Task: estimate the r2SCAN result for Rh3InC [Pm-3m].
Answer: 4d-projected local density of states at the Fermi level per eV per rhodium atom 0.28, 5s-projected local density of states at the Fermi level per eV per indium atom 0.00, 5p-projected local density of states at the Fermi level per eV per indium atom 0.013 and 2p-projected local density of states at the Fermi level per eV per carbon atom 0.006

Task: estimate the r2SCAN result for Ti3FeAl3Si2 [P-62m].
Answer: 3d-projected local density of states at the Fermi level per eV per titanium atom 1.28, 3d-projected local density of states at the Fermi level per eV per iron atom 0.52, 3p-projected local density of states at the Fermi level per eV per aluminum atom 0.13 and 3p-projected local density of states at the Fermi level per eV per silicon atom 0.061

Q: What does r2SCAN+SOC give for Rb2CaCdAs2 [#115]?
A: The energy separation of the spin-split valence bands is 0.00 meV and the spin splitting ΔCB is 0.00 meV.

Task: estimate the r2SCAN+U result for SrCuF4 [Cmc21].
Answer: E_hull 35 meV per atom and mass per unit volume 4.62 g/cc